Crystal  System  Functional  Remark  Result
amorphous Si3N4 with 4.3 NH2 and 4.3 NH per nm²  reaction N-H* + Ru(tmm)(CO)3 → N-Ru(CO)3(tmm·H)* (Ru(tmm)(CO)3 = tricarbonyl(trimethylenemethane)ruthenium) at a full inhibitor layer of benzenethiol (bound by PhSH + NH2* → C6H5S* + NH3; 3.4 per nm²), 1.16 nm² cell  r2SCAN+rVV10  not checked against measurements; from a constrained structure, not a true saddle; its edge-sharing tetrahedra may be unusually reactive; one patch of a glass that a learned potential made; the slab has a lower form  saddle-point energy relative to the isolated reactants 3.45 eV; activation barrier from the adsorbed state 3.95 eV; TS energy on the inhibited surface relative to that on the uninhibited surface, each at its best site 3.07 eV
W(110) surface, no adsorbates or surface termination groups  reaction RuO4 → RuO3* + O* (dissociative adsorption), 1.13 nm² supercell  RPBE//r2SCAN+rVV10  r2SCAN+rVV10 missed its lab check on barriers; a higher saddle may lie on the way; a lower path may exist; a structure isn't fully relaxed; other bonds change too; the path was followed in a higher electronic state; the saddle covers only a later part of the step  energy of the transition state above the separated reactants -6.07 eV; reverse barrier 0.90 eV